PBEsol gives Li2O4U [I4/mmm, tetragonal] a formation energy of -2.5 eV/atom. In the lab, Li2O4U (Pnma) shows a formation enthalpy of -1968.2 kJ/mol (298.15 K).